DFT results

- Ti$_{4}$CSb$_{2}$P (P-3m1): r2SCAN meta-GGA mean Bader charge on titanium atoms 1.44 e, mean Bader charge on carbon atoms -2.08 e, mean Bader charge on antimony atoms -0.99 e, mean Bader charge on phosphorus atoms -1.69 e